Calculated properties

Within RPBE//rev-vdW-DF2, the surface reaction CH2CHC(O)CCHC* + O* ⟶ CHCHC(O)CCHC* + OH* on the Mo(110) slab is found to have an activation barrier with respect to the separately adsorbed reactants of 1.53 eV.
Within rev-vdW-DF2, the reaction Ru(chd)* + O* → Ru* + cyclo[CH(O)CH2CH2CHCHCH]* on Ru(10-11) (chd: 1,3-cyclohexadiene) (remark: this method missed its lab check; the saddle is only one stage's, and another may be higher; DFT didn't follow the whole path) is found to have an activation barrier with respect to the separately adsorbed reactants of 1.94 eV.